r2SCAN+rVV10 predicts that trigonal Sn2Cs3I9 in P-3m1 has a spectral reflectance R(λ) at 450 nm of 17 %, a spectral reflectance R(λ) at 550 nm of 13 %, a spectral reflectance R(λ) at 633 nm of 11 % and a spectral reflectance R(λ) at 650 nm of 12 %.
DFT (r2SCAN) predicts that tetragonal AlZn5 in P4/mmm has a spectral reflectance R(λ) at 450 nm of 79 %, a spectral reflectance R(λ) at 550 nm of 81 %, a spectral reflectance R(λ) at 633 nm of 92 % and a spectral reflectance R(λ) at 650 nm of 93 %.